First-principles data

Q: What does r²SCAN give for a substitutionally disordered alloy of Ti0.75Cr0.25N (space group #225)?
A: The mean magnitude of m_s(Cr) inside atomic spheres is 2.24 μB and the mean magnitude of m_s(Ti) inside atomic spheres is 0.07 μB.

Task: estimate the r²SCAN result for the (130) surface plane of NaZn(SO4)F (space group #15) (outermost layer 2 O, subsurface OF, from the bulk band edges).
Answer: valence band maximum below the vacuum level 7.69 eV

Task: estimate the r2SCAN with HSE06 band edges result for a P(Zn) center in ordered chalcopyrite ZnSnP2.
Answer: N_unpaired (q = +3) 0.00, N_unpaired (q = +2) 1, N_unpaired (q = +1) 0.00, N_unpaired (q = 0) 1 and N_unpaired (q = -1) 0.00

Q: What does r2SCAN with HSE06 band edges give for a H(i) center in BiGaTeO6 (space group #149) (in the growth that favours it most)?
A: The formation energy at the VBM for charge state +1 is -1.12 eV, the formation energy at the VBM for charge state 0 is 1.66 eV and the formation energy at the VBM for charge state -1 is 3.77 eV.